Computed values

* monoclinic In3Al2N3P2 [Cm]: HSEsol calculated Eg 0.40 eV
* orthorhombic BaSr2Pd [Cmcm], Hf replacing Sr, 1 in every 12 substituted: r2SCAN meta-GGA density of electronic states g(E) within roughly 0.4 eV on either side of the Fermi level 0.863 states/eV per atom
* hexagonal elemental iron [P6/mmm], (11-20) surface plane, 5.7 Å thick layer: DFT (PBEsol) (remark: doubtful) average nearest-neighbor distance 2.308 angstrom, slab thickness d between the centres of the outermost atoms 4.069 angstrom, minimum nearest-neighbour distance 2.266 angstrom
* ZnWO4 [P21/c], (001) surface, 10.3 Å film: DFT-LDA valence band maximum below the vacuum level 7.55 eV
* rhombohedral Ga5AlN4P2 [R3]: HSE03 calculated largest energy gap near the Fermi level 1.185 eV, calculated energy gap between occupied and unoccupied states 1.185 eV
* Ag2CdGeSe3Te [Cm], (010) surface, 12.6 Å film: GAM calculated smallest direct gap 0.872 eV
* powellite (calcium molybdenum oxide), Zn replacing Mo, 1 in every 4 substituted: HSE06 hybrid DFT calculated energy gap between occupied and unoccupied states 3.005 eV, net spin magnetisation per cell 4 μB, maximum local spin moment 0.737 μB
* NbIr8 [I4/mmm]: HSE06 hybrid DFT calculated Eg 0.00 eV
* monoclinic FeAsSe [P21/c]: r²SCAN+rVV10 calculated smallest direct gap 0.764 eV; vs expt.: band gap 0.6 eV (arsenopyrite type, ceramic, thermal gap, from resistivity at 600-900 K, resistivity vs temperature)
* rhombohedral lithium hexafluoroplumbate(IV) [R3], neutral Li interstitial, 36-atom host supercell: HSE06 hybrid DFT displacement d_max of the most displaced host atom 0.469 angstrom
* cubic Hg3Te2Cl2 [I213], As replacing Te, 1 in every 8 substituted: HSE06 hybrid DFT (remark: doubtful) calculated largest energy gap near the Fermi level 1.054 eV; vs expt.: undoped Hg3Te2Cl2 (I213): band gap 3.0 eV
* orthorhombic IrPt2CuAl8 [C222], neutral Cu antisite on the Pt site (next to 8 Al and 2 Ir), 36-atom cell, μi = μi(pure element): DFT (PBEsol) formation energy E_f 1.15 eV
* tetragonal Ta2NbGa2 [P4/mbm]: DFT (PBEsol) (remark: without LO-TO splitting) highest-frequency Γ mode without LO–TO splitting 310 1/cm
* V3Si4Ge2 [C2]: r2SCAN meta-GGA D_calc 5.768 g/cm^3, average nearest-neighbor distance 2.493 angstrom, unit cell dimension a 4.613 angstrom, b-axis lattice constant 7.999 angstrom, lattice parameter c 6.405 angstrom, β (conventional cell) 90.03 °
* MgTaPt2 [P4/mmm], (110) surface, 12.1 Å film: DFT (PBEsol) work function φ 4.52 eV
* K4CuAgSbBi [Cm]: N12 formation energy -0.19 eV per atom
* FePd2O6, sheet: DFT (PBEsol) density of electronic states g(E) within roughly 0.4 eV on either side of the Fermi level 0.386 states/eV per atom, near-EF spin polarization -98.68 %, maximum local spin moment 1.656 μB
* tetragonal cadmium diarsenide [I4122], Nb replacing Cd, 1 in every 8 substituted: MACE-MPA-0 (machine-learned potential) energy of substitution 1.19 eV
* Ag3Al [C2/m], (100) surface, 8.0 Å film: r²SCAN+SOC (remark: doubtful: the cells may differ in a second way, such as a distortion that only some of them made, so their differences needn't come from the stated change) density of electronic states g(E) within roughly 0.2 eV on either side of the Fermi level 0.337 states/eV per atom
* orthorhombic TaMn2B4 [Immm], (010) surface plane, 4.7 Å thick layer: HSE06 hybrid DFT (remark: doubtful) work function φ 4.87 eV
* monoclinic TiMo2Al8 [Cm], Fe replacing Mo (next to 12 Al), 1 in every 10 substituted: SevenNet-l3i5 (machine-learned potential) energy of substitution 0.93 eV
* hexagonal TiNi2 [P63/mmc]: MEAM (force field) (remark: without LO-TO splitting) highest-frequency Γ mode without LO–TO splitting 388 1/cm
* cubic AuCu [Pm-3m], (110) surface plane, 8.6 Å thick layer: WC (remark: doubtful: it includes the strain energy of another functional's geometry) surface energy γ 1.26 J m-2
* tetragonal CaAlSi [I41md], (100) surface plane, 12.6 Å thick layer: r2SCAN meta-GGA work function φ 3.67 eV